HSE06+SOC gives Ca2SnTe3 [Immm] a 900 K thermoelectric power (TEP) without doping of -313 μV/K.